- ordered MoS0.5Se1.5 (P-3m1, no. 164), biaxial ε∥ = +1.5%, (0001) plane: GFN1-xTB (tight binding) (remark: doubtful: it relaxed to a cell whose proportions differ from the given one's by over 8%) calculated VBM–CBM gap 0.7 eV
- ordered Mg0.75Cd0.25O (Pm-3m, no. 221): HSE06 calculated VBM–CBM gap 2.7 eV
- SnSiTe (P4/nmm, no. 129), (001) plane strained biaxially by +2.4%, remaining dimensions unchanged: rVV10 calculated VBM–CBM gap 0.0 eV
- PbGeC2 (P-4m2, no. 115), +2% [110] uniaxial strain, lateral dimensions fixed: HSE06@PBE calculated VBM–CBM gap 0.9 eV
- ZrCl4 (P2/c, no. 13): r2SCAN calculated VBM–CBM gap 4.0 eV
- ordered NaBr0.75Cl0.25 (Pm-3m, no. 221): GW (G₀W₀@PBEsol) calculated VBM–CBM gap 6.9 eV
- alpha-GaN, under uniaxial strain of +1% in the [1-100] direction: GW (G₀W₀@PBE) calculated VBM–CBM gap 2.5 eV [observed: unstrained GaN (hexagonal, P63mc): band gap = 3.4 eV]
- LuGaO3 (P63/mmc), -0.5% biaxial strain in the (0001) plane: HSE06@PBE calculated VBM–CBM gap 4.4 eV
- fluorite CeO2: HSE06 calculated VBM–CBM gap 3.5 eV [observed: band gap = 3.2 eV (cubic)]
- ferroelectric orthorhombic HfO2, under uniaxial strain of -1% in the [100] direction: HSE06@PBE calculated VBM–CBM gap 6.2 eV [observed: HfO2 (phase not stated): band gap = 6.0 eV (gate oxide)]
- In4TeSeS2, sheet, -1% uniaxial strain in its plane, at right angles to a shortest lattice vector: HSE06@PBE calculated VBM–CBM gap 2.2 eV
- perovskite KZnF3 (Pm-3m, no. 221), under uniaxial strain of +1% in the [001] direction: HSE06@PBE calculated VBM–CBM gap 6.2 eV
- ilmenite MgSnO3, biaxial ε∥ = -1.5%, (0001) plane: GLLB-SC calculated VBM–CBM gap 5.5 eV [observed: MgSnO3 (phase not stated): optical gap = 3.38 eV (film, direct allowed, spray-deposited from 1:1 Mg:Sn solution, annealed at 500 C, Tauc plot)]
- alpha-CsPbI3, at 2 GPa: r2SCAN+SOC (remark: doubtful: the gap is so narrow that the bands may be crossed or inverted) calculated VBM–CBM gap 0.1 eV
- MoSSe, isolated sheet, biaxial in-plane strain ε = -1.5%: LDA calculated VBM–CBM gap 1.6 eV
- Ir3MnN (Pm-3m), on the lattice of Ir3CdN: MS2 calculated VBM–CBM gap 0.0 eV